LiTl2AsBr6 (space group R-3) / r2SCAN+rVV10 / calculated minimum vertical gap between the valence and conduction bands 3.04 eV / calculated electronic band gap Eg with SOC included 2.71 eV
LaMnO4 (space group P2_1/c) / HSE06 / calculated minimum vertical gap between the valence and conduction bands 2.95 eV
C10H6ClNO (space group P2_1/c) / HSE06 / calculated minimum vertical gap between the valence and conduction bands 3.33 eV / calculated electronic band gap Eg with SOC included 3.30 eV
C22H10Br2F4 (space group P-1) / HSE06 / calculated minimum vertical gap between the valence and conduction bands 3.19 eV / calculated electronic band gap Eg with SOC included 3.19 eV
Ra2Fe2O5 (space group P4/mmm) / r2SCAN+U / calculated minimum vertical gap between the valence and conduction bands 1.43 eV / calculated electronic band gap Eg with SOC included 1.44 eV
C14H6Br2O2 (space group P-1) / HSE06 / calculated minimum vertical gap between the valence and conduction bands 2.13 eV / calculated electronic band gap Eg with SOC included 2.13 eV
Na5LuW4O16 (space group I4_1/a) / HSE06 / calculated minimum vertical gap between the valence and conduction bands 6.10 eV / calculated electronic band gap Eg with SOC included 6.07 eV / calculated minimum direct band gap with spin-orbit coupling 6.07 eV
NdVO3 (space group P-1) / HSE06 (remark: 4f levels left out) / calculated minimum vertical gap between the valence and conduction bands 2.79 eV
Rb2LiAs (space group Cmcm) / r2SCAN+rVV10 / calculated minimum vertical gap between the valence and conduction bands 1.15 eV
CsNaCeBr6 (space group P-31c) / HSE06 / calculated minimum vertical gap between the valence and conduction bands 2.74 eV / calculated electronic band gap Eg with SOC included 2.50 eV / calculated minimum direct band gap with spin-orbit coupling 2.50 eV
TlAgBeF4 (space group P2_1/m) / HSE06 / calculated minimum vertical gap between the valence and conduction bands 4.36 eV / calculated electronic band gap Eg with SOC included 4.20 eV / calculated minimum direct band gap with spin-orbit coupling 4.29 eV
Li2NpPuF8 (space group I-4) / r2SCAN+U / calculated minimum vertical gap between the valence and conduction bands 1.96 eV / calculated electronic band gap Eg with SOC included 1.44 eV